Q: What does PET-MAD-S 1.6 (machine-learned potential) give for Pb3 Te4 Zn1 (R-3m) (remark: without LO-TO splitting)?
A: The highest phonon wavenumber at q = 0 (without LO–TO splitting) is 123 cm^-1.

Q: What does PET-OMat-S (machine-learned potential) give for Al5 Ir1 Ta2 (C2/m) (remark: without LO-TO splitting)?
A: The highest phonon wavenumber at q = 0 (without LO–TO splitting) is 364 cm^-1.

Task: estimate the PET-OMat-S (machine-learned potential) result for In2 Ir4 Mo1 W1 (P4/mmm) (remark: without LO-TO splitting).
Answer: highest phonon wavenumber at q = 0 (without LO–TO splitting) 228 cm^-1

Q: What does EAM (force field) give for Ag1 Al1 Mg2 (P6_3/mmc) (remark: without LO-TO splitting)?
A: The highest phonon wavenumber at q = 0 (without LO–TO splitting) is 291 cm^-1.

Task: estimate the PET-OMat-S (machine-learned potential) result for Al12 Co1 Pt3 (P4/mmm) (remark: without LO-TO splitting).
Answer: highest phonon wavenumber at q = 0 (without LO–TO splitting) 373 cm^-1

Q: What does SevenNet-l3i5 (machine-learned potential) give for SrAl2As2 (R-3m) (remark: without LO-TO splitting)?
A: The highest phonon wavenumber at q = 0 (without LO–TO splitting) is 353 cm^-1.

Task: estimate the MACE-MPA-0 (machine-learned potential) result for Cd4 S3 Se3 Sn2 (Cm) (remark: without LO-TO splitting).
Answer: highest phonon wavenumber at q = 0 (without LO–TO splitting) 204 cm^-1

Task: estimate the AM05 result for C1 Co3 Ga1 (Pm-3m) (remark: without LO-TO splitting).
Answer: highest phonon wavenumber at q = 0 (without LO–TO splitting) 676 cm^-1

Q: What does MACE-MPA-0+D3(BJ) (machine-learned potential) give for O1 P2 S2 (C2/m) (remark: without LO-TO splitting)?
A: The highest phonon wavenumber at q = 0 (without LO–TO splitting) is 598 cm^-1.

Task: estimate the DFT-PBEsol result for CuPdSn6 (R-3) (remark: without LO-TO splitting).
Answer: highest phonon wavenumber at q = 0 (without LO–TO splitting) 203 cm^-1

Task: estimate the MACE-MPA-0 (machine-learned potential) result for Bi2O5 (C2/c) (remark: without LO-TO splitting).
Answer: highest phonon wavenumber at q = 0 (without LO–TO splitting) 593 cm^-1

Q: What does PET-OMat-S (machine-learned potential) give for Np2 Rh2 Zn1 (P4/mbm) (remark: without LO-TO splitting)?
A: The highest phonon wavenumber at q = 0 (without LO–TO splitting) is 154 cm^-1.

Q: What does DFT (LDA) give for Ag1 Au1 O2 Pb1 (C2/c) (remark: doubtful: it relaxed to a cell whose proportions differ from the given one's by over 8%; without LO-TO splitting)?
A: The highest phonon wavenumber at q = 0 (without LO–TO splitting) is 539 cm^-1.

Q: What does DFT-PBEsol give for Ni2 O6 Sr1 (P-31m) (remark: doubtful: two programs disagree under PBEsol; without LO-TO splitting)?
A: The highest phonon wavenumber at q = 0 (without LO–TO splitting) is 638 cm^-1.

Task: estimate the PET-OMat-S (machine-learned potential) result for CrTi2SiC4 (P3m1) (remark: without LO-TO splitting).
Answer: highest phonon wavenumber at q = 0 (without LO–TO splitting) 754 cm^-1

Task: estimate the PET-MAD-S 1.6 (machine-learned potential) result for Hg1 Pb3 Sn2 Te6 (C2/m) (remark: without LO-TO splitting).
Answer: highest phonon wavenumber at q = 0 (without LO–TO splitting) 108 cm^-1